Simulation summary

compound	case	theory	remark	energy of the adsorbed system relative to the separated surface and adsorbate [eV]
GaN(11-20) clean surface	reaction InCH3(g) → InCH3* (adsorption of a growth species), surface supercell of 1.14 nm²	r2SCAN+rVV10	not checked against measurements; includes a rearrangement of the surface	-2.48